| formula | space group | system | functional | remark | result |
|---|---|---|---|---|---|
| second intermediate in the aqueous cleavage of the Zn-O bond of Zn(OH)(H2O)2-OZn(OH)(H2O)2 (a cluster model of an oxide of In, Ga, Zn or Sn, such as IGZO or ITO) by oxalic acid | - | 3 further explicit waters, etchant at 1 mol/L, a path on which the metal first binds the new group; at this point: with the bond whole and a new group other than water on the metal | ωB97M-V/SMD//B3LYP-D4 | - | Zn–O(leaving group) Wiberg bond index 0.15; intrinsic atomic orbital partial charge on the central zinc atom 1.55 e; q_IAO(leaving O) -1.08 e |
| amorphous SiO₂ surface with an OH density of 4.1 nm⁻² | - | reaction [C4H12NSi]* + Ru(PhEt)(Et-chd) → [C4H12NSi]Ru(PhEt)* + Et-chd (Ru(PhEt)(Et-chd) = (1-ethyl-1,4-cyclohexadiene)(ethylbenzene)ruthenium) at a full inhibitor layer of bis(dimethylamino)dimethylsilane (bound by SiMe2(NMe2)2 + H* → SiC4H12N* + C2H7N; 2.1 per nm²), less one molecule per cell,, 1.45 nm² periodic slab model | optB88-vdW//r2SCAN+rVV10 | not checked against measurements; one patch of a glass that a learned potential made; the reference layer relaxed to a lower form; the slab has a lower form | overall reaction energy, separated reactants to separated products 1.36 eV |
| diamond cubic silicon | - | Au-F pair (Au_{Si}–Fᵢ), charge +1, spin 1/2, about Cs symmetry, nucleus: Si with 3 Si at 2.33 to 2.36 Å and 1 Au at 2.44 Å, 4.18 Å from the atom with the most spin, mean of 2 alike | HSE | rough, as it's sensitive to the k-mesh; the isotropic part lacks core polarization | smallest-magnitude principal value of the ²⁹Si hyperfine tensor -10.4 MHz; middle principal silicon-29 HFC value by magnitude -11.6 MHz; ²⁹Si principal hyperfine coupling constant of largest magnitude -38.0 MHz |
| neutral Xe atom interacting with a neutral Hg atom in vacuum | - | lowest-lying state found, measured from the free-atom dissociation limit | scalar-relativistic ωB97M-V | not checked against measurements | two-body interaction energy at 1.5 Å separation 48.24 eV; two-body interaction energy at 1.6 Å separation 33.51 eV; two-body interaction energy at 1.8 Å separation 16.71 eV; two-body interaction energy at 2 Å separation 8.684 eV; two-body interaction energy at 2.2 Å separation 4.688 eV; two-body interaction energy at 2.4 Å separation 2.594 eV |
| amorphous InGaZnO₄ (a-InGaZnO₄) | - | Ga atom (neighbours O at 1.81, 1.83 and 1.83 Å; nearest metal Zn at 2.54 Å; 2.81 Å from the defect) with the most spin in its sphere at an O vacancy holding one H (charge 0; as H on metal; the missing O was bonded to 1 Ga and 2 Zn; nearest metals Zn at 1.9 Å, Ga at 1.9 Å, Zn at 2.2 Å, Ga at 2.8 Å and Zn at 2.9 Å) | LAK on r2SCAN geometries | not checked against measurements; a learned potential made the glass; the structure isn't a minimum in HSE06; the isotropic part lacks core polarization; this form is never the stable one in HSE06 | A_iso(⁶⁹Ga) 895 MHz; ⁶⁹Ga hyperfine tensor principal component with the smallest absolute value 822 MHz; intermediate-magnitude principal component of the gallium-69 hyperfine interaction 824 MHz; principal ⁶⁹Ga hyperfine coupling constant of largest magnitude 1038 MHz |
| arsenic(III) selenide (As₂Se₃) | C2/m | Se-site Si (SiSe), Wyckoff position 4i, 3-fold coordinated by As at 2.64 Å on average, Δμ_i = 0 for all elements (elemental references) | rev-vdW-DF2 with HSE06 band edges | not checked against measurements | E_form (E_F at midgap) 1.42 eV; most stable charge state with the Fermi level at midgap -2 e |
| near-interface V_O, monoclinic HfO₂(001) on amorphous SiO₂ | - | depth 5.9 Å into m-HfO₂ measured from interface 1, 3 Hf neighbours | HSE | one site in one model; this method missed its lab check | +2/+1 transition energy with respect to the valence-band top of monoclinic HfO₂ 3.57 eV; ε(+2/+1) below the conduction band minimum of monoclinic HfO₂ 2.11 eV; E(+2/+1) − E_V, with E_V of amorphous SiO₂ 4.13 eV; trap depth below the conduction band of amorphous SiO₂, +2/+1 transition 3.34 eV; +1/0 transition energy with respect to the valence-band top of monoclinic HfO₂ 4.05 eV; ε(+1/0) below the conduction band minimum of monoclinic HfO₂ 1.63 eV |
| β-silicon nitride | - | Si-site Rh (RhSi), total spin moment of 1 μB in the 0 charge state and 2 μB in the -1 charge state | r²SCAN | such energies were too low in their lab check | vertical transition energy for radiative electron capture, initial charge state 0 2.60 eV; vertical defect-to-conduction-band transition energy, initial charge -1 3.92 eV; vertical emission energy for radiative capture of a hole by the defect in charge state -1 1.07 eV; E_abs for hole photoemission to the valence band from q = 0 (vertical) 2.39 eV |
| As dangling bond (backed by one As, one Ga and one In) with S in place of the As near the interface of Al2O3 on As-terminated In0.5Ga0.5As(001) | - | 0.9 Å beneath the top (001) surface of In₀.₅Ga₀.₅As, As-terminated, in contact with Al₂O₃, interface 1 | HISS | one site in one model; not checked against measurements | passivation reaction energy (negative if exothermic) exchanging atoms with orthorhombic S8 and grey As (Fermi level at mid-gap of In0.5Ga0.5As) -0.95 eV |
| otherwise clean Si0.5Ge0.5(001)-2×1, strained to the lattice of Si (−2.0%) | - | reaction BH* → B* + H* (decomposition of an adsorbed fragment; the group's H moves to a surface Ge atom that is bonded to its site) bridging neighbouring atoms of two dimers in one row (Si and Si), 2.36 nm² cell | r2SCAN+rVV10 | not checked against measurements; one random arrangement of the alloy; the reference surface relaxed to a lower form; the surface rearranged as it relaxed | reaction energy (negative = exothermic) 0.62 eV |
| Sc-substituted wurtzite AlN (12.5% cation-site substitution) | - | zero stress, one Al₄₂Sc₆N₄₈ special quasirandom structure (SQS) | GGA-PBEsol | - | cell length a 3.168 Å; c 4.999 Å |
| elementary step SiHCl₃* → SiCl₃* + H* on the Si-terminated (210) surface of HfSi (cell with b < c < a) | - | - | RPBE//rev-vdW-DF2 | it probably has a faster way to split | reaction barrier measured from the adsorbed reactant 0.01 eV; E_TS − E(gas-phase reactant) -0.51 eV |
| ruthenium metal (Ru) | P6₃/mmc | Mo at an Ru lattice site, (0001)⟨11-20⟩ edge dislocation,, 1/3⟨11-20⟩(0001) slip system, line direction ξ = ⟨1-100⟩, 1 defect per 9.3 Å of line length | GGA-PBEsol | - | nearest-neighbor distance of Mo in the bulk 2.64 Å; Löwdin charge of Mo in the bulk 0.18 e |
| atomic O adlayer on Si-terminated Mo₅Si₃(110) | - | periodic surface cell of 1.01 square nanometres | r2SCAN+rVV10//rev-vdW-DF2 | not checked against measurements; the surface itself rearranges | E_form per adsorbate (mean, 19.9 nm⁻², O₂(g) reference) -3.56 eV |
| the reaction MoO(Cp)* → Mo(Cp)* + O* on Mo(110) | - | - | rev-vdW-DF2 | this method puts whole depositions too far uphill | energy change of the surface reaction, each species adsorbed on its own -0.11 eV |
| Cu | Fm-3m | C-S pair (interstitial C and S on Cu's site), 108-site supercell, 3.43 Å apart, sharing no host neighbours, C beside 6 Cu | r²SCAN | - | off-center displacement of S 0.35 Å |
| the gas-phase dissociative electron attachment e⁻ + GeCl3(NEtMe) → GeCl2(NEtMe) + Cl⁻ | - | - | ωB97M-V//ωB97X-D3(BJ) | not checked against measurements | thermodynamic energy threshold E_thr at 0 K 0.21 eV |
| polar orthorhombic (Pca21) HfO2 with Ce on 25% of the cation sites | - | stress-free, one quasi-random Hf24Ce8O64 cell, single domain, axis 1 the long one and 3 along the polarization as counted from fluorite | GGA-PBEsol | not checked against measurements | elastic modulus C11 330 GPa; elastic modulus C22 379 GPa; elastic modulus C33 376 GPa; elastic modulus C23 146 GPa; elastic modulus C13 126 GPa; elastic modulus C12 145 GPa |
| amorphous HfO2 with 6.7 F per nm² | - | etch step *HfF4 + HF(g) → *HfF4-F + H (on 1 O) (HF splitting its H-F bond), at a site where one Hf atom starts bonded to O at 1.96, O at 2.03, O at 2.03, F at 2.16, F at 2.18, F at 2.25, F at 2.43 Å, 1.19 nm² cell | HSE06-D3(BJ)//r2SCAN+rVV10 | not checked against measurements; one patch of a glass that a learned potential made; one site of one small amorphous model; the surface is metastable, as it has a lower form | E_ads of the reactant prior to reaction (more negative = stronger binding) -1.06 eV |
| gaseous Si(O)H | - | name: hydridooxosilicon | ωB97M-V//ωB97X-D3(BJ) | - | O 2p character of the excess-electron orbital in the relaxed anion 30 %; Si 3p character of the excess-electron orbital in the relaxed anion 28 %; Si 3s character of the excess-electron orbital in the relaxed anion 19 %; H 1s character of the excess-electron orbital in the relaxed anion 18 %; excess-electron MO fraction outside the free atoms' occupied AO shells (optimized anion) 5 %; RMS radius of the excess-electron orbital in the relaxed anion 1.8 Å |
| Ag_W defect 2.2 Å below the W(110) surface | - | - | RPBE on rescaled rev-vdW-DF2 geometries | the same calculation in rev-vdW-DF2 missed its lab check on pure metals | energy to replace one tungsten atom with silver using the elemental solids as reservoirs 2.51 eV; segregation energy relative to the equivalent site 4.4 Å below the surface (negative if this site is favored) 0.01 eV |
| O at an interstitial site in amorphous In-Ga oxide (In:Ga = 1:1 at. ratio) | - | at a site where it rests at charge 0 as a peroxide ion, with O bonded to In at 2.17 Å, In at 2.19 Å, and O bonded to Ga at 1.96 Å, Ga at 2.20 Å, In at 2.29 Å | DD-PBE0 | a learned potential made the glass; not checked against measurements, and a related check on crystals missed; a single hole may be bound too weakly; one site in one model | effective two-electron correlation energy (U_eff) -1.08 eV |
| one In atom on free-standing graphene with a N-substituted C monovacancy (3 N atoms replacing the rim atoms) | - | - | r2SCAN+rVV10 | this method missed its lab check | E_b at the lowest-energy site, relative to the free atom (positive = bound) 3.96 eV; transition-state energy for penetration relative to the free atom 1.17 eV; ΔE at the most stable site vs. bulk In -1.32 eV; E_TS for penetration vs. bulk In 3.81 eV; relative energy of the deepest site (zero: adatom on pristine sheet) -3.02 eV; energy difference between the penetration transition state and an adatom on the pristine sheet, positive if the transition state is higher 2.11 eV |
| w-AlN:(Ca,O) with Ca substituting 4.17% of cations and O substituting 4.17% of anions | - | zero pressure, single Al₄₆Ca₂N₄₆O₂ SQS realization, lowest switching path found with all atoms free to move independently, 48 f.u. | r2SCAN+rVV10 | not checked against measurements | polarisation switching barrier 83.1 meV per formula unit |